First-principles data

TiCoPtAl [F222, no. 22] / HSE06 / calculated E_g: 0.00 eV
MgHgO2 [R-3m, no. 166], uniaxial strain ε = +1.2% along [0001] / r2SCAN / volume: 13.4 Å^3/atom
FeNiSi8 [Cmmm, no. 65] / r2SCAN / lowest optical-branch frequency at the BZ center (negative for an imaginary mode): 71.94 cm⁻¹
Mg2CoPtSb2 [P-4m2, no. 115] / LDA / DOS within ~0.4 eV of E_F: 0.640 states/eV per atom